PBEsol predicts that trigonal Cd6S2Se3Te [P31m, no. 157] has an elastic-constant Debye temperature TD of 185.6 K.